Within PBEsol, ScVO4 [Cmcm, orthorhombic] (remark: doubtful) is found to have a hole effective mass mh* harmonically averaged over directions of 1.965 m_e.
Al2B3As3Sb2 [Imm2] (at 16 GPa) was studied in HSE06, where its density of electronic states g(E) within roughly 0.2 eV on either side of the Fermi level equals 0.148 states/eV per atom.
BeMg3Se2Te2 [Pmm2] was studied in PET-OMat-S+D3(BJ) (machine-learned potential), where its Voigt–Reuss–Hill shear modulus equals 15.31 GPa, its aggregate Young's modulus Y (VRH) equals 41.47 GPa, its νH equals 0.355, its longitudinal wave speed cL in a polycrystal equals 4.186 km s⁻¹, its isotropic aggregate VS equals 1.987 km s⁻¹ and its ΘD (elastic) equals 223.2 K.
AgGa3As2Se2 [P-4m2] (-1.2% biaxial strain in the (110) plane) was studied in LDA, where its energy relative to the unstrained structure equals 1.783 meV per atom and its mean in-plane stress σ∥ (positive = tensile) equals -1.070 GPa.